DFT results

[DFT-HSE06] O_i near the SiO₂/Si₀.₇₅Ge₀.₂₅(110) interface, Si₀.₇₅Ge₀.₂₅ strained to Si, 0.3-Å depth in Si₀.₇₅Ge₀.₂₅ relative to interface 1, 2 Si first neighbours at q = 0 versus 2 at q = -2 (remark: one site in one model; one charge is only metastable; its rebonding leaves an atom further out short of a bond; this method missed its lab check; includes rebonding): vertical charge transition level above the Si₀.₇₅Ge₀.₂₅ VBM (charge -1 → 0) = 0.11 eV, E_rel (q: -1 → 0, after the vertical transition) = 3.85 eV, ΔQ between the relaxed geometries of charge states 0 and -1 = 11.2 amu^½ Å